Calculated properties

rev-vdW-DF2 predicts that SiH2F on Pt(111) has a net Bader charge on the adsorbate of 0.56 e, a work function change on adsorption (one adsorbate per 1.29 nm²) of 0.02 eV and a highest harmonic wavenumber of the adsorbate of 2140 cm-1.
rev-vdW-DF2 gives adsorbed SiH3 on Si-terminated Mo3Si(110) carrying 5.9 pre-adsorbed I per nm² (simulation cell of 1.35 nm² in the surface plane) (remark: an adsorbed state may be short-lived) a net Bader charge on the adsorbate of -0.24 e, a work function change on adsorption of 0.18 eV and a highest harmonic wavenumber of the adsorbate of 2204 cm-1.
r2SCAN+rVV10 gives OH on the clean SrO-terminated tetragonal SrTiO3(001) surface (molecularly adsorbed at 0.83 per nm²) (remark: the real surface's reconstruction is left out) a net Bader charge on the adsorbate of -0.62 e, a vacuum level shift on adsorption of 0.38 eV and a magnitude of the adsorbate's Hirshfeld spin moment of 0.29 μB.
rev-vdW-DF2 gives RuF5 adsorbate on RuSi(110) in the CsCl structure, terminated by both Ru and Si, carrying 4.1 preadsorbed I per nm² (simulation cell of 0.97 nm² in the surface plane) (remark: the surface itself rearranges; an adsorbed state may be short-lived; it may split as it lands) a net Bader charge on the adsorbate of -2.16 e, a work function change on adsorption of 1.02 eV and a highest harmonic wavenumber of the adsorbate of 603 cm-1.
rev-vdW-DF2 predicts that CH3CH(CH3)NCHCH adsorbed on the (10-11) facet of Ni2Al3 with Al as the terminating layer has a net Bader charge on the adsorbate of -1.61 e, a work function change on adsorption (one adsorbate per 1.21 nm²) of -0.42 eV and a highest harmonic wavenumber of the adsorbate of 3012 cm-1.
r2SCAN+rVV10 gives WF6 adsorbed on fluorinated bixbyite Y2O3(111), with 9.3 F per nm² (coverage 0.52 per nm², intact) (remark: one of several forms of this termination) a net Bader charge on the adsorbate of -0.48 e and a vacuum level shift on adsorption of 0.72 eV.
rev-vdW-DF2 gives OH adsorbed on Ir(111) precovered with 1.9 hfac per nm² (1.61 nm² cell, hfac: hexafluoroacetylacetonate) (remark: the layer rearranges into a higher form than its reference, and a lower one may exist) a net Bader charge on the adsorbate of -0.37 e, a work function change on adsorption of 0.03 eV and a highest harmonic wavenumber of the adsorbate of 3522 cm-1.
rev-vdW-DF2 predicts that SiH3SiHSiH3 adsorbed on Si-terminated tetragonal MoSi2(112) precovered with 2.4 (CH3)3CN per nm² (simulation cell of 1.65 nm² in the surface plane) (remark: the layer rearranges into a higher form than its reference, and a lower one may exist) has a net Bader charge on the adsorbate of -0.16 e, a work function change on adsorption of 0.16 eV and a highest harmonic wavenumber of the adsorbate of 2157 cm-1.
rev-vdW-DF2 predicts that AlH3(N(CH3)3) adsorbed on Al-terminated θ-CuAl2(001) precovered with 2.2 hfac per nm² (1.83 nm² cell, hfac: hexafluoroacetylacetonate) (remark: the surface itself rearranges; the layer rearranges into a lower form than its reference; the layer has a lower arrangement that the search missed; the search may have missed a lower arrangement of the layer) has a net Bader charge on the adsorbate of -0.06 e, a work function change on adsorption of -0.76 eV and a highest harmonic wavenumber of the adsorbate of 3104 cm-1.
rev-vdW-DF2 gives SiH3SiHSiH3 on CO-covered, Si-terminated CoSi2(111) (CO coverage 3.6 nm⁻²) (simulation cell of 1.12 nm² in the surface plane) (remark: an adsorbed state may be short-lived) a net Bader charge on the adsorbate of 0.10 e, a work function change on adsorption of -0.28 eV and a highest harmonic wavenumber of the adsorbate of 2175 cm-1.
rev-vdW-DF2 predicts that PtF4 adsorbed on Si-terminated PtSi(011) (axes b < a < c) precovered with 12.7 Pt per nm² (1.58 nm² cell) (remark: the surface itself rearranges; the layer rearranges into a lower form than its reference; an adsorbed state may be short-lived; the layer is metastable) has a net Bader charge on the adsorbate of -1.08 e, a work function change on adsorption of 0.55 eV and a highest harmonic wavenumber of the adsorbate of 516 cm-1.
r2SCAN+rVV10 gives pentakis(dimethylamino)tantalum (PDMAT) adsorbed on the bare Cu(100) surface (molecularly adsorbed at 0.99 per nm²) a net Bader charge on the adsorbate of -0.03 e and a work function change on adsorption of -1.24 eV.
rev-vdW-DF2 gives C2H5 adsorbed on Mo(110) with a precoverage of 1.7 C6H6 nm⁻² (simulation cell of 1.75 nm² in the surface plane) a net Bader charge on the adsorbate of -0.54 e, a work function change on adsorption of -0.15 eV and a highest harmonic wavenumber of the adsorbate of 3010 cm-1.
rev-vdW-DF2 gives adsorbed H atom on δ-phase Ni2Si(100) (setting b < a < c) with Ni termination and a precoverage of 7.6 CH3 per nm² (simulation cell of 1.05 nm² in the surface plane) (remark: the search may have missed a lower arrangement of the layer) a net Bader charge on the adsorbate of -0.22 e, a work function change on adsorption of -0.01 eV and a highest harmonic wavenumber of the adsorbate of 1355 cm-1.
rev-vdW-DF2 predicts that Sc(CH3NCH2)(N(CH3)2) adsorbed on Sc/Si-terminated ScSi(010) (axes c < a < b) has a net Bader charge on the adsorbate of -0.65 e, a work function change on adsorption (one adsorbate per 1.16 nm²) of -0.20 eV and a highest harmonic wavenumber of the adsorbate of 2967 cm-1.
r2SCAN+rVV10 gives SF6/Cu2O(111), clean surface (molecularly adsorbed at 0.81 per nm²) (remark: at best metastable, as a reacted form is lower in r2SCAN+rVV10) a net Bader charge on the adsorbate of -0.06 e and a vacuum level shift on adsorption of -0.20 eV.
rev-vdW-DF2 gives H2 on the Ru(0001) surface at a hexafluoroacetylacetonate precoverage of 1.9 nm⁻² (1.59 nm² cell, hfac: hexafluoroacetylacetonate) a net Bader charge on the adsorbate of 0.02 e, a work function change on adsorption of -0.05 eV and a highest harmonic wavenumber of the adsorbate of 2577 cm-1.
rev-vdW-DF2 gives Al(CH3)2Cl adsorbed on Al-terminated RuAl(100) precovered with 3.1 (Cp) per nm² (1.61 nm² cell) a net Bader charge on the adsorbate of -0.03 e, a work function change on adsorption of 0.41 eV and a highest harmonic wavenumber of the adsorbate of 3011 cm-1.
r2SCAN+rVV10 gives MoO2Cl2 on the fully Ge–Cl terminated Ge(111) surface (molecularly adsorbed at 0.80 per nm²) a net Bader charge on the adsorbate of 0.00 e and a vacuum level shift on adsorption of 0.17 eV.
r2SCAN+rVV10 gives GaMe3 adsorbed on bare tetragonal W2N(001), of the β-Mo2N type (molecularly adsorbed at 0.68 per nm²) (remark: the surface is metastable, as it has a lower form; at best metastable, as a reacted form is lower in r2SCAN+rVV10) a net Bader charge on the adsorbate of -0.06 e and a work function change on adsorption of -0.51 eV.
rev-vdW-DF2 gives COH adsorbed on Al-terminated NiAl(100) (remark: some starts fell apart, so it may be short-lived) a net Bader charge on the adsorbate of -2.02 e, a work function change on adsorption (one adsorbate per 1.0 nm²) of -0.01 eV and a highest harmonic wavenumber of the adsorbate of 3612 cm-1.
r2SCAN+rVV10 gives PH3 adsorbed on GaN(10-10), with one NH2 on each top Ga and one H on each top N (coverage 1.01 per nm², intact) a net Bader charge on the adsorbate of -0.01 e and a vacuum level shift on adsorption of 0.12 eV.
r2SCAN+rVV10 predicts that octafluorocyclobutane adsorbed on fluorinated anatase TiO2(101), with 5.2 terminal F and 5.2 bridging F per nm² (molecularly adsorbed at 0.86 per nm²) has a net Bader charge on the adsorbate of 0.00 e and a vacuum level shift on adsorption of -0.06 eV.